formula; space group; case; method; remark; result
product-side complex on the gas-phase ligand-exchange pathway from CoCl2 + AlH3 to CoHCl + AlH2Cl; -; on the quartet potential energy surface; ωB97X-D3(BJ); -; "Al-Cl distance (bond that the reaction forms) 2.28 Å; Al-Cl Mayer bond order (bond that the reaction forms) 0.64"
Cl at an interstitial site in amorphous In-Ga-Zn oxide (In:Ga:Zn = 2:2:1 at. ratio); -; site where the -1 charge state is a chloride anion, Cl coordinated to one Ga at 2.48 Å and two In at 2.61 and 2.95 Å, EF at the conduction band edge, with respect to 1/2 Cl2; HSE06 (relaxed in HSE06); "a learned potential made the glass; not checked against measurements; one site in one model"; formation energy (charge -1) -0.36 eV
the reaction SiH2Cl2* → SiH2Cl* + Cl* on Si-terminated C54-TiSi2(111) precovered with 3.7 N(CH3)2 per nm²; -; 1.36 nm² cell; RPBE//rev-vdW-DF2; the layer rearranges into a higher form than its reference, and a lower one may exist; "reverse activation barrier from the separately adsorbed products 1.33 eV; energy of the transition state relative to the gas-phase reactant 1.98 eV"
two-atom system of uncharged Hf and Os in free space; -; state: lowest found, energy reference: free atoms; scalar-relativistic PBE0; not checked against measurements; interaction energy (1 Å apart) 263.2 eV
rock-salt MgO with 2 Ca for Mg in 16 formula units; -; one quasi-random cell, stress-free; r2SCAN+rVV10; not checked against measurements; energy relative to 0.875 rock-salt MgO + 0.125 rock-salt CaO 109.6 meV per formula unit
amorphous Al2O3 with 7.2 OH per nm²; -; C atom (bonded to H, O and 2 C) of intact adsorbed iPrOH, coverage 0.90 per nm²; PBEsol ΔSCF on r2SCAN+rVV10 geometries; "one small patch, and a learned potential made the glass; the surface is metastable, as it has a lower form"; core-level C 1s binding energy (from the vacuum level of the adsorbate-free surface, calibrated to one measured line) 292.50 eV
surface reaction CH2CH(ads) + O(ads) → CH2C(ads) + OH(ads) on Ru(0001); -; -; harmonic transition-state theory on rev-vdW-DF2; this method missed its lab check on barriers; "log10 of the forward rate constant in s⁻¹ (200 °C, per site at unit coverages) 0.4; log10 of the forward rate constant in s⁻¹ (300 °C, per site at unit coverages) 2.7; log10 of the forward rate constant in s⁻¹ (400 °C, per site at unit coverages) 4.3; log10 of the backward rate constant in s⁻¹ (300 °C, per site at unit coverages) 4.3"
the gas-phase ion-pair formation e⁻ + SnCl2(NH3) → SnCl(NH3)⁺ + Cl⁻ + e⁻; -; -; CCSD(T)//ωB97X-D3(BJ); not checked against measurements; thermochemical threshold energy at 0 K 6.79 eV
process TiHF2(g) + e⁻ → TiF2(g) + H⁺(g) + 2e⁻; -; -; r2SCAN-D4//ωB97X-D3(BJ); not checked against measurements; thermochemical threshold energy at 0 K 16.36 eV
Os; P63/mmc; slip by 1/3[1-100] on (0001); PBEsol on r2SCAN geometries; not checked against measurements; "unstable stacking fault energy (relaxed only along the normal) 1355 mJ/m²; fault energy after the whole slip (relaxed only along the normal) 792 mJ/m²"
the transition state of the gas-phase ligand exchange Al(C2H5)3 + AlH3 → AlH(C2H5)2 + AlH2(C2H5); -; singlet path, step 2 of 2; ωB97X-D3(BJ); -; "Al-C distance (bond that the reaction breaks) 2.90 Å; Al-C Mayer bond order (bond that the reaction breaks) 0.14; Al-H distance (bond that the reaction breaks) 1.79 Å; Al-H Mayer bond order (bond that the reaction breaks) 0.37; Al-H distance (bond that the reaction forms) 1.68 Å; Al-H Mayer bond order (bond that the reaction forms) 0.57"
Si-Ge bond breaking by HF2⁻(aq) in SiGe modeled as a Si(GeH3)3-GeH3 cluster; -; associative attack at 1 molar etchant, with 3 more water molecules included explicitly; LC-ωPBE-D3(BJ)/SMD//B3LYP-D4; this method missed its lab check; "Gibbs energy of the reactant complex relative to the separated reactants (25 °C) 29.0 kJ/mol; Gibbs energy of the first transition state relative to the separated reactants (Si-F forms and 2 H transfers, 25 °C) 83.4 kJ/mol; Gibbs energy of the first intermediate relative to the separated reactants (adduct, 25 °C) 80.3 kJ/mol; Gibbs energy of the second transition state relative to the separated reactants (Si-Ge breaks, 25 °C) 124.5 kJ/mol; Gibbs energy of the second intermediate relative to the separated reactants (with the bond broken and a new group on the center, 25 °C) 117.0 kJ/mol; Gibbs energy of the product complex relative to the separated reactants (25 °C) -8.3 kJ/mol"
Mo(110), with half a layer of O in threefold hollows (2×1); -; "C atom (in CH3; bonded to 3 H, and to 3 Mo of the surface) of reacted AlMe2Cl (split into CH3AlCl (on Mo and O) and CH3 (on Mo)), coverage 0.89 per nm²"; r2SCAN on r2SCAN+rVV10 geometries; other products may be lower; "Bader charge of C (ground state) -0.55 e; Bader charge of C (with the core hole, counting its charge) -1.25 e; adsorbate's gain of Bader electrons with the core hole (which overstates the charge transfer) 0.56"
vapor-phase conversion of NbCl5 and AlI3 into NbCl4I and AlClI2 by exchange of ligands; -; -; CCSD(T)//ωB97X-D3(BJ); not checked against measurements; reaction enthalpy at 298 K -8.6 kJ/mol
gas-phase dissociative electron attachment e⁻ + PhCOOH → C7H5O2 (SMILES [O]C(=O)c1ccccc1) + H⁻; -; parent molecule: benzoic acid; B2GP-PLYP-D3(BJ)//ωB97X-D3(BJ); not checked against measurements; thermochemical threshold energy at 0 K 4.02 eV
Si_ad on Si-terminated TiSi(110) (FeB type); -; most stable rearrangement of the surface atoms found with 1×1 periodicity; DFT-PBEsol; "the same calculation in r2SCAN missed its lab check on pure metals' adatoms; uses lower magnetic states in which it wasn't relaxed; this form of the face wouldn't be stable in equilibrium"; "migration barrier (along [001]) 0.67 eV; activation energy of diffusion, formation plus migration (along [001], stoichiometric crystal at 300 °C) 1.04 eV"